Computed values

Crystal	Symmetry	System	Functional	Remark	Result
KMgAs	P4/nmm	+3% biaxial strain in the (100) plane	PET-OMAD-S (machine-learned potential)	-	strain energy per atom 8.482 meV atom⁻¹; direction-averaged in-plane stress σip (positive for tension) 1.598 GPa
SnPbSeTe	R3m	-2.4% uniaxial strain along [0001]	LDA	-	strain energy per atom 2.435 meV atom⁻¹; uniaxial tensile stress (negative in compression) -1.143 GPa
ordered In0.5Ga0.5N	Cm	-1.5% uniaxial strain along [010]	SevenNet-l3i5 (machine-learned potential)	-	strain energy per atom 1.769 meV atom⁻¹; uniaxial tensile stress (negative in compression) -2.745 GPa
AgO	P21/c	+0.8% biaxial strain in the (001) plane	GGA-PBE	-	strain energy per atom 0.288 meV atom⁻¹; direction-averaged in-plane stress σip (positive for tension) 0.594 GPa
ScZnAlO4	R3m	-2% biaxial strain in the (0001) plane	rigid-ion Morse (force field)	-	strain energy per atom 8.536 meV atom⁻¹; direction-averaged in-plane stress σip (positive for tension) -6.647 GPa
Sc6CdB2Sb	P4/mmm	+3.6% uniaxial strain along [001], other dimensions held	PET-OMAD-S (machine-learned potential)	-	strain energy per atom 12.81 meV atom⁻¹; uniaxial tensile stress (negative in compression) 5.662 GPa
GaS	-	sheet, +1.5% uniaxial strain in its plane, at right angles to a shortest lattice vector	PET-OMAD-S+D3(BJ) (machine-learned potential)	-	strain energy per atom 1.466 meV atom⁻¹; 2D uniaxial stress σ (positive in tension) 1.179 N/m
TaMo5N6	C2/m	+2.4% uniaxial strain along [010], other dimensions held	PET-MAD-S 1.6 (machine-learned potential)	-	strain energy per atom 7.263 meV atom⁻¹; uniaxial tensile stress (negative in compression) 9.527 GPa
RuAl2	I4/mmm	-0.5% uniaxial strain along [100]	GGA-PBEsol	-	strain energy per atom 0.277 meV atom⁻¹; uniaxial tensile stress (negative in compression) -1.267 GPa
spinel CdIn2O4	Fd-3m	+0.5% uniaxial strain along [110]	CHGNet 0.3.0 (machine-learned potential)	-	strain energy per atom 0.116 meV atom⁻¹; uniaxial tensile stress (negative in compression) 0.464 GPa
SnPt4Se10	-	2D form, +1% biaxial strain in its plane	GGA-PBEsol	-	strain energy per atom 2.176 meV atom⁻¹; average in-plane stress (tensile positive) 0.889 N/m
GeSi3C3Sn	P3m1	+3% biaxial strain in the (0001) plane, other dimensions held	GGA-PBEsol	doubtful	strain energy per atom 22.05 meV atom⁻¹
ScVSiGe	Pmc21	-2.4% biaxial strain in the (100) plane	GGA-PBEsol	-	strain energy per atom 12.56 meV atom⁻¹; direction-averaged in-plane stress σip (positive for tension) -5.590 GPa
LuFeCrO4	R3m	+1.2% uniaxial strain along [0001]	CHGNet 0.3.0 (machine-learned potential)	-	strain energy per atom 0.828 meV atom⁻¹; uniaxial tensile stress (negative in compression) 1.728 GPa
ordered Si0.5Ge0.375Sn0.125	Pm	+1% biaxial strain in the (001) plane	PET-OMat-S (machine-learned potential)	-	strain energy per atom 2.139 meV atom⁻¹; direction-averaged in-plane stress σip (positive for tension) 1.453 GPa
CuFePt2F12	P-1	-2.25% uniaxial strain along [100]	MACE-MPA-0 (machine-learned potential)	-	strain energy per atom 0.820 meV atom⁻¹; uniaxial tensile stress (negative in compression) -0.827 GPa